First-principles data

formula  system  theory  remark  result
elementary step cyclo[CH$_{2}$CH$_{2}$CH$_{2}$CHCH]* → cyclo[CH$_{2}$CH$_{2}$CHCHCH]* + H* on the Al/Rh-terminated RhAl(110) surface  -  rev-vdW-DF2  -  C-H distance in the transition state (breaking bond) 1.60 Å; magnitude of the transition state's imaginary frequency (rigid slab) 865 cm-1; net Bader charge on the adsorbate in the transition state -0.26 e; zero-point correction to the forward barrier -0.14 eV
hydroxylated monoclinic ZrO2(-111), with 4.5 bridging OH per nm², carrying the product of O-H* + RuO4 → O-RuO3(OH)*  reaction RuO3(OH)* + H2 → (RuO3(OH)·H2)* (with its H-H bond parted), 1.33 nm² cell, gas at 10 Pa  transition-state theory on HSE06-D3(BJ)//r2SCAN+rVV10  not checked against measurements  Arrhenius activation energy of the reaction from the adsorbed state (250 °C) 0.10 eV; log10 of the rate constant of the reaction from the adsorbed state in s⁻¹ (250 °C) 10.3; log10 of the reverse rate constant in s⁻¹ (250 °C) -24.8; log10 of the reaction probability per collision (250 °C) -3.0
amorphous indium gallium zinc oxide (In:Ga:Zn = 1:1:4 in atomic ratio) with interstitial hydrogen  Zn–H–Zn bridge in charge state -1, bonds of 1.62 and 1.96 Å, min. H···O separation 2.55 Å  r²SCAN  a learned potential made the glass; this method's wavenumbers just missed their lab check  highest harmonic wavenumber of H 1573 cm-1; Bader charge of H -0.46 e
rutile TiO$_{2}$ codoped with 1 Sc_Ti and 1 Ta_Ti per 16 f.u.  lowest arrangement found, stress-free, space group Fmm2, the ideal rutile cell's axes a ≤ b, single domain at 0 K and fixed strain  LDA  the same calculation in r2SCAN+rVV10 missed its lab check; functionals disagree over twofold along one direction; functionals disagree on how polar it is; undoped rutile TiO2 comes out much too soft  lowest principal static permittivity 333; middle principal static permittivity 378; highest principal static permittivity 940
Bi_2 cluster on monolayer WSe$_{2}$  lowest-energy structure found, unreacted with the surface  rev-vdW-DF2  the same calculation in r2SCAN+rVV10 missed its lab check  binding energy per atom against isolated adatoms (positive if bound) 1.34 eV; energy to detach one atom as an isolated adatom 2.67 eV; binding energy per atom against free atoms (positive if bound) 1.67 eV
atomic F adsorbed on fluorinated MgO(111), with 13.1 bridging F per nm²  θ = 1.09 nm⁻²  r2SCAN+rVV10  the gap nearly closes, so it's sensitive to the cell and method; a bond of the surface opens  shortest bond from adsorbate F to surface Mg 1.77 Å
bare Cu(111)  reaction [C2H2O2]H* + RuO4 → [C2H2O2]ORuO2(OH)* at a full inhibitor layer of acetic acid (bound by AcOH → C2H3O2* + ½ H2; 6.7 per nm²), 1.48 nm² cell  rev-vdW-DF2//r2SCAN+rVV10  not checked against measurements; from a constrained structure, not a true saddle  transition-state energy (relative to the separated reactants) -0.36 eV
β-Si$_{3}$N$_{4}$(0001) functionalized with NH$_{2}$ at 6.0/nm² and NH at 6.0/nm²  band of the scissor of NH2 bonded to Si (3 modes per cell) at the reacting site after the step N-H* + Hf(NEtMe)4 → N-Hf(NEtMe)3* + HNEtMe, 1.5 nm² supercell  r2SCAN+rVV10  such values missed their lab check in r2SCAN+rVV10; the product may have lower forms  harmonic wavenumber (intensity-weighted mean) 1544 cm-1; harmonic wavenumber with D in place of H 1149 cm-1
elemental silicon (Si)  N$_{i}$-Bi$_{Si}$ associate, charge 0, Cs symmetry, local vibrational mode: the 3rd highest of 3, mostly of atoms other than the defect's N  r²SCAN  -  harmonic wavenumber 582 cm-1; harmonic wavenumber (64-site cell, one k-point) 587 cm-1; harmonic wavenumber (¹⁵N in place of ¹⁴N at the defect's N) 581 cm-1
MgCl$_{2}$(10$\bar{1}$4)  reaction Mg(OiPr)2* → Mg vacancy + Mg(OiPr)2(g) at a top Mg atom (originally bonded to 5 Cl), surface unit cell of 1.56 nm²  RPBE//r2SCAN+rVV10  not checked against measurements  desorption energy of the etch product 1.98 eV
GaN(10$\bar{1}$0) (initially clean) + 2.0 HF(ads) per nm²  surface unit cell of 0.99 nm²  rev-vdW-DF2//r2SCAN+rVV10  -  shift of the vacuum level from the unmodified surface (against the potential deep in the slab) 0.73 eV
aluminium nitride (AlN)  V$_{Al}$-O$_{N}$ associate, most stable configuration of each charge state  DD-r2SCAN  the spin is unsure; not checked against measurements  relaxation volume (charge 0) 2.4 Å³; slope of the formation energy with tensile biaxial strain in the (001) plane (charge 0) -64 meV/%; slope of the formation energy with tensile strain under uniaxial stress along [100] (charge 0, minimum over orientations) -36 meV/%; slope of the formation energy with tensile strain under uniaxial stress along [100] (charge 0, maximum over orientations) 4 meV/%